W2C in P-31m, Mn on C's site, the lowest of the inequivalent sites / DFT-r2SCAN (remark: not checked against measurements) / dissolution energy of Mn with bulk Mn and diamond as reference states: 3.90 eV
second intermediate formed when HF2⁻ with NH4⁺ cleaves the Si–Ge bond of the SiGe cluster model Si(OH)3–GeH3 in water, 3 further explicit waters, etchant at 1 mol/L, its parts already together, associative path; at this point: with the bond broken and a new group on the center / ωB97M-V/SMD//B3LYP-D4 / IAO partial charge of the central Si: 1.99 e / net atomic charge of the leaving Ge from IAO population analysis: -0.35 e / Wiberg bond order of the new Si–F bond: 0.61
gas-phase dissociation V(NHMe)4⁺ → V(NHMe)3 + NHMe⁺ (rearranged) / ωB97M-V//ωB97X-D3(BJ) (remark: not checked against measurements) / dissociation energy at 0 K: 2.57 eV
bare amorphous InGaZnO4, etch step COF2(g) → COF (on 1 Ga and 1 O) + F (on 2 Zn), with the surface's O-Ga and In-O formed (COF2 breaking its C-F bond), 1.16 nm² cell / r2SCAN+rVV10 (remark: not checked against measurements; a higher saddle may lie on the way; one patch of a glass that a learned potential made; the path starts from an adduct; the saddle covers only a later part of the step; the saddle covers only part of the step) / back-reaction barrier: 0.74 eV
amorphous In-Ga oxide (In:Ga = 1:2), O atom (neighbours Ga at 1.82 Å (which has 4 O), Ga at 1.85 Å (4 O), In at 2.16 Å (6 O); 3.89 Å from the defect) at an O vacancy (charge +2; the missing O was bonded to 1 In and 2 Ga; nearest metals Ga at 2.1 Å, Ga at 2.2 Å, In at 2.9 Å, In at 3.3 Å and Ga at 3.4 Å) / HSE06 on r2SCAN geometries (remark: such values missed their lab check; a learned potential made the glass) / C_Q(¹⁷O): 6.18 MHz / EFG tensor asymmetry: 0.33
ordered GeSe0.75S0.25 in P-1, Mg_i center, an ordered alloy, in the growth that favours it most, with chemical potentials relative to the elements of -2.93 eV for Mg / r2SCAN+rVV10 with HSE06 band edges (remark: a lower state may be missing; not checked against measurements) / formation energy in the +2 charge state with the Fermi level at the valence band maximum: 1.49 eV / formation energy in the +1 charge state with the Fermi level at the valence band maximum: 2.36 eV / formation energy with the Fermi level at midgap: 2.94 eV
reaction RhO(EtCp)* → RhO* + (EtCp)* on Rh(100) / harmonic transition-state theory on r2SCAN+rVV10//rev-vdW-DF2 (remark: the same calculation in rev-vdW-DF2 missed its lab check on barriers; further bonds break past the saddle) / log10 k_b (s⁻¹ per site, unit coverages) at 300 °C: 5.4
gaseous Ru(OOH)F4 / ωB97X-D3(BJ) / total dipole moment: 2.04 D
amorphous In-Zn-O with In:Zn = 1:1, In atom (with a share of the trapped electrons; neighbours O at 2.14, 2.18, 2.25 and 2.38 Å; nearest metal In at 3.00 Å; 1.71 Å from the defect) at an O vacancy with one H 2.2 Å away (charge -1; as H on metal; the missing O was bonded to 2 In and 1 Zn; the metals nearest to the vacant site are Zn at 1.7 Å, In at 1.7 Å, In at 1.9 Å, Zn at 3.1 Å and Zn at 3.5 Å) / LAK ΔSCF on r2SCAN geometries (remark: not checked against measurements; a learned potential made the glass; it may ionize in a larger cell; metals trap two of the electrons, and in HSE06 such forms are almost never as stable as charge +1; without the cell's charged background, about 0.2 eV higher per unit of positive charge) / In 3d core-level binding energy shift relative to the In average in the defect-free film: -0.44 eV
H3PO4-promoted aqueous Ge-Ge hydrolysis in germanium modeled as the GeH(GeH3)2-GeH3 cluster, 3 further explicit waters, etchant at 1 mol/L, direct path with no adduct / r2SCAN-D4/SMD//B3LYP-D4 (remark: this method missed its lab check) / free energy of the pre-reaction complex with respect to the isolated reactants at 25 °C: 23.2 kJ/mol / G_rel of the intermediate after bond scission and attachment of a new group to the center (25 °C, reference: separated reactants): 160.9 kJ/mol / Gibbs energy ΔG of the post-reactive complex relative to the reactants at infinite separation (25 °C): 48.8 kJ/mol
amorphous Ga-Zn-O with Ga:Zn = 5:1, O atom (bonded to 3 Ga; 3.94 Å from the defect) at interstitial H (charge -1; as a hydroxyl; nearest metals Ga at 2.4 Å, Ga at 2.5 Å, Ga at 2.8 Å, Ga at 3.0 Å and Ga at 3.2 Å) / DFT-r2SCAN (remark: such values missed their lab check; a learned potential made the glass; metals trap two of the electrons; includes a lasting rearrangement of the glass) / C_Q(¹⁷O): 3.72 MHz / EFG tensor asymmetry: 0.11
4H-SiC in P63mc, Pt on Si's site, 4H polytype, charge -1, spin 3/2, on the hexagonal site of Si, about C3v symmetry, nucleus: Si with 4 C at 1.84 to 1.90 Å, 3.09 Å from the atom with the most spin, mean of 6 alike / DFT-HSE06 (remark: the isotropic part lacks core polarization) / weakest principal silicon-29 hyperfine coupling: -1.24 MHz / ²⁹Si hyperfine parameter A_2 (principal values ordered by magnitude): -1.44 MHz / ²⁹Si principal hyperfine coupling constant of largest magnitude: -2.14 MHz
a single Si adatom on bare TiC(100) / r2SCAN+rVV10 (remark: this method missed its lab check on barriers) / E_d (hopping, easiest direction): 0.252 eV
tetragonal (P42/nmc) HfO2 with Ca on 3.12% of the cation sites and Ta on 6.25% of the cation sites, stress-free, one quasi-random Hf29Ta2CaO64 cell / DFT (LDA) (remark: the same calculation in r2SCAN+rVV10 missed its lab check; the tetragonal cell is distorted, and is tetragonal only on average) / ΔE relative to the polar Pca2_1 phase: 47.5 meV per formula unit
monoclinic hafnium oxide, V_O–Mg_Hf pair, on the O site with 4 Hf neighbours at a mean 2.20 Å, net spin 1 μB at charge -1 and 0 μB at charge -2, in a metastable form at charge -1 / DFT-HSE06 (remark: such energies were too low in their lab check) / vertical PL energy, conduction band electron captured by the defect at q = -1: 0.41 eV / vertical photoionization energy for electron emission from charge state -2: 2.41 eV
ordered ZnSe0.25S0.75 in P-43m, O_i center, an ordered alloy / DD-RSH-CAM (remark: a lower state may be missing; this method missed its lab check on levels) / PL FWHM (300 K, electron capture, initial charge +1): 0.56 eV